Formula & Theory & Remark & Result \\
\hline
a-Ca$_{0.8}$Sc$_{0.2}$O$_{1.1}$/GaN gate stack & r²SCAN with hybrid band edges & a learned potential made the glass; this method failed a lab check: barrier for electrons & electron injection barrier 1.083 eV \\
diamond(001) with an YIn$_3$ overlayer & r²SCAN with HSE06 band edges & this method failed its lab check & n-type barrier height 4.17 eV; p-type barrier height 1.12 eV \\